First-principles data

| formula | system | method | remark | result |
|---|---|---|---|---|
| amorphous In-Ga-Zn oxide (In:Ga:Zn = 1:2:1) | O atom (bonded to 2 Ga and 1 Zn at 1.84 to 2.33 Å), defect-free, quenched sample 7 | r2SCAN with semicore states | such values missed their lab check; a learned potential made the glass | electric quadrupole coupling constant C_Q of the O-17 nucleus 5.08 MHz |
| the reaction CHCHCHC* → CCHCHC* + H* on Mo/Si-terminated tetragonal MoSi2(110) | - | rev-vdW-DF2 | - | C-H bond length in the transition state (breaking bond) 1.48 Å; magnitude of the TS imaginary frequency with the slab atoms held fixed 867 1/cm; q_Bader(ads) at the TS -3.24 e; zero-point energy contribution to the forward activation barrier -0.16 eV |
| Cr at the Σ11 (113)[1-10] symmetric tilt grain boundary in bcc Mo | one solute atom per 0.99 nm² | r²SCAN | this method missed its lab check | min E_seg vs. substitutional solute in bulk Mo (E_seg < 0: segregation favored) -0.78 eV |
| freestanding (101̄0)-oriented α-Ga₂O₃ (corundum structure, R3̄c) film 10 cation layers thick | reference cell for hkl: 5.0 × 5.0 × 13.4 Å, adsorbate loading per face: 3 H₂O per 67 Å² | LDA on r2SCAN+rVV10 geometries | the same calculation in r2SCAN+rVV10 missed its lab check | surface energy γ (mean of both faces, relative to the crystal and free H2O at 0 K) 0.38 J/m²; total-energy change on adsorption per H₂O added to the pristine slab (negative if stabilizing) -2.061 eV |